Simulation summary

triclinic C10H12O3N2 (space group P1) was studied in r²SCAN+rVV10, where its theoretical energy band gap equals 4.97 eV. Sc4SnGeC (space group Cmcm) was studied in hybrid DFT (HSE06), where its theoretical energy band gap equals 0.00 eV. Within DFT (r2SCAN), monoclinic ZnCu4Rh (space group C2/m) is found to have a theoretical energy band gap of 0.00 eV. Within hybrid DFT (HSE06), monoclinic Nb9Te2S3 (space group P2_1/m) is found to have a theoretical energy band gap of 0.00 eV. Within hybrid DFT (HSE06), orthorhombic AlCuTeSe (space group I2_12_12_1) is found to have a theoretical energy band gap of 1.83 eV. CsBiVCl6 (space group P312) was studied in r²SCAN+U+rVV10, where its theoretical energy band gap equals 2.54 eV. tetragonal Pt3FeCa2Si4 (space group P-4m2) was studied in DFT (r2SCAN), where its theoretical energy band gap equals 0.00 eV. Within DFT (r2SCAN), cubic Zn7Ru9Sb8 (space group Fm-3m) is found to have a theoretical energy band gap of 0.00 eV. orthorhombic FeGdON (space group Pca2_1) was studied in hybrid DFT (HSE06), where its theoretical energy band gap equals 2.74 eV. Ca3Co2Ga7 (space group Cmmm) was studied in DFT (r2SCAN), where its theoretical energy band gap equals 0.00 eV. Within hybrid DFT (HSE06), monoclinic OsK2Rb2O4 (space group C2/m) is found to have a theoretical energy band gap of 2.11 eV. rhombohedral MnTeF2 (space group R-3m) was studied in hybrid DFT (HSE06), where its theoretical energy band gap equals 0.00 eV.